{"compound": "Ta2Co", "space_group": "Pnma", "method": "DFT (PBE)", "magnetic moment per atom [Bohr magnetons per atom]": 0.00}
{"compound": "Rb2BaCl4", "space_group": "I4/mmm, tetragonal", "method": "r2SCAN+rVV10", "magnetic moment per atom [Bohr magnetons per atom]": 0.00}